DFT results

Formula; Space group; Case; Theory; Remark; Average electron effective mass [m₀]
monoclinic InSbS3; C2/m, no. 12; isolated sheet, 2 layers; r2SCAN+D3(BJ); -; 0.48
rhombohedral ordered GeS0.4Se0.4Te0.2; R3m, no. 160; -; r2SCAN+SOC; doubtful: the gap is so narrow that the bands may be inverted; 0.27
cubic ordered Rb0.5K0.5Cl; Fm-3m, no. 225; -; r²SCAN; -; 0.39
monoclinic ordered In0.75Ga0.25Te0.25Se0.25S0.5; Pm, no. 6; -; LDA; -; 0.30
orthorhombic Mg4Ba4As3PO2; Amm2, no. 38; -; r²SCAN; -; 0.23
Cu2AlGaSe2Te2; C2; -; MGGAC; doubtful; 0.20
orthorhombic Pb3Mg2Se3Te2; Imm2, no. 44; -; PBEsol; -; 0.19
orthorhombic strontium chromate; Imma, no. 74; -; r²SCAN; -; 2.44
monoclinic Cd2ZnPbSSe3; Pm, no. 6; -; r²SCAN; -; 0.42
BaSrTl4S4; P2/m; -; LDA; doubtful; 0.30
orthorhombic ordered In0.2Ga0.2Al0.6P; Imm2, no. 44; -; r2SCAN+D4; doubtful; 0.34
orthorhombic ZnBeS2; Pmn21, no. 31; -; WC; -; 0.39
rhombohedral BiSrO3; R3, no. 146; -; PBEsol+D3(BJ); -; 2.55
orthorhombic NbK3Se2Te2; Fmm2, no. 42; -; HISS; -; 0.99
monoclinic Cd2ZnMg3S3Se3; Cm, no. 8; -; PBEsol; -; 0.16
triclinic copper niobate; P-1, no. 2; -; HLE16; "not the ground state; doubtful"; 1.73